First-principles data

Compound & Symmetry & Method & Result \\
\hline
CuMo2O8Zn & P1 & r2SCAN & distance between the nearest molybdenum and oxygen atoms 1.71 Å; distance between the nearest copper and oxygen atoms 1.90 Å; distance between the nearest zinc and oxygen atoms 1.96 Å \\
Fe2O5Sr2 & Pbcm & r²SCAN+U & distance between the nearest iron and oxygen atoms 1.86 Å; distance between the nearest strontium and oxygen atoms 2.47 Å \\
Bi2CaPt2 & P21/m & r²SCAN+rVV10 & distance between the nearest platinum and bismuth atoms 2.74 Å; distance between the nearest calcium and platinum atoms 2.96 Å \\
CrPd3S4 & P-43m & r2SCAN & distance between the nearest chromium and sulfur atoms 2.18 Å; distance between the nearest palladium and sulfur atoms 2.35 Å \\